crystal & space group & method & result \\
\hline
tetragonal Al$_4$GeO$_8$ & P4$_2$/nnm & DFT (r2SCAN) & total magnetic moment per atom 0.00 μB/atom \\
orthorhombic GaSiCN & Pmm2 & DFT (r2SCAN) & density ρ 4.80 g/cc; cohesion energy 5.41 eV atom⁻¹ \\